Calculated properties

Within DFT-PBEsol, a neutral In-on-Pd antisite (site 4 of 5) in MgPd14In (P4/mmm) (32-atom cell, from the pure elements) is found to have a formation energy of -0.7 eV.